Calculations on Ge at the Ga position adjacent to Mg at the Ga position in GaN (gallium(III) nitride) (charge 0, C1 symmetry, local vibrational mode: the 3rd highest of 4, in a phonon gap) with r²SCAN (remark: its lab check passed, but had no case like this) yield an isotope shift of the harmonic wavenumber (²⁶Mg in place of ²⁴Mg at the defect's Mg) of -5.8 cm-1.
Calculations on Ga on Si's site next to Mg on Si's site in 4H-SiC [P63mc] (4H polytype, charge -1, Cs symmetry, local vibrational mode: the 2nd highest of 3, mostly of atoms other than the defect's Mg, in a phonon gap) with r²SCAN (remark: its lab check passed, but had no case like this; the ground state's spin is unsure) yield an isotope shift of the harmonic wavenumber (²⁶Mg in place of ²⁴Mg at the defect's Mg) of -0.9 cm-1 and an isotope shift of the harmonic wavenumber (¹³C in place of ¹²C at a C 2.10 Å from the defect's Mg) of -16.0 cm-1.
With r²SCAN, we obtain for N at the O position adjacent to Si at the Y position in C-type yttrium(III) oxide (charge +3, C1 symmetry, local vibrational mode: the 3rd highest of 5) (remark: its lab check passed, but had no case like this) an isotope shift of the harmonic wavenumber (¹⁵N in place of ¹⁴N at the defect's N) of -0.5 cm-1, an isotope shift of the harmonic wavenumber (³⁰Si in place of ²⁸Si at the defect's Si) of -11.7 cm-1 and an isotope shift of the harmonic wavenumber (¹⁸O in place of ¹⁶O at an O 1.66 Å from the defect's Si) of -11.9 cm-1.
With r²SCAN, we obtain for F at the O position adjacent to Si at the In position in bixbyite indium sesquioxide (charge +2, C1 symmetry, local vibrational mode: the 5th highest of 5, in a phonon gap) (remark: its lab check passed, but had no case like this; may lie within the host's longitudinal optical band) an isotope shift of the harmonic wavenumber (³⁰Si in place of ²⁸Si at the defect's Si) of -0.5 cm-1.